Computed values

| Formula | Case | Theory | Remark | Change in apparent activation energy relative to the clean surface, both measured from the gas phase [eV] |
|---|---|---|---|---|
| the reaction CH3OH* → CH2OH* + H* on Ru(10-15) precovered with 2.4 Me-amd per nm² | 1.69 nm² cell, Me-amd: N,N'-dimethylacetamidinate | optB88-vdW//rev-vdW-DF2 | the same calculation in rev-vdW-DF2 missed its lab check on clean surfaces' barriers; the clean surface's cell may differ in width | 0.48 |